{"formula": "Sb2S3", "sg": "R-3m, #166", "case": "2D slab, 2 layers thick", "xc": "r2SCAN+D3(BJ)", "EA [eV]": 5.05}
{"formula": "B2NP(11-20) surface", "sg": "R3m, #160", "case": "8.6 Å thick film", "xc": "LDA", "EA [eV]": 4.89}
{"formula": "MoSeTe", "sg": "P-3m1, #164", "case": "2D slab, 4 layers thick", "xc": "PBE+D3(BJ)", "EA [eV]": 4.43}
{"formula": "GeTe", "case": "film, in (11-20) orientation,, ca. 8 Å thick, outermost germanium exchanged for tin", "xc": "PBE", "EA [eV]": 3.82}
{"formula": "rutile GeO2(001) surface", "case": "7.2 Å thick film", "xc": "PBEsol+D3(BJ)", "EA [eV]": 6.31}
{"formula": "Bi2O2Te(101) surface", "sg": "I4/mmm, #139", "case": "11.4 Å thick film", "xc": "r2SCAN+D4", "EA [eV]": 3.29}
{"formula": "α-HAlO2(010) surface", "case": "7.1 Å thick film", "xc": "PBEsol", "EA [eV]": 2.62}
{"formula": "PtS", "case": "film, in (101) orientation,, thickness: approx. 9 Å", "xc": "HSE06@PBE", "EA [eV]": 4.93}